{"formula": "amorphous InGaZnO4 (a-InGaZnO4)", "case": "O atom (bonded to 1 Ga and 2 Zn; 2.86 Å from the defect) at an O vacancy holding one H (charge -1; as H on metal; the missing O was bonded to 1 In, 1 Ga and 1 Zn; nearest metals Ga at 1.4 Å, In at 1.7 Å, Zn at 2.2 Å, Zn at 3.3 Å and In at 3.5 Å)", "xc": "HSE06 on r²SCAN geometries", "remark": "such values missed their lab check; a learned potential made the glass; metals trap two of the electrons, and in HSE06 such forms are almost never as stable as charge +1", "quadrupole coupling C_Q of ¹⁷O [MHz]": 5.87}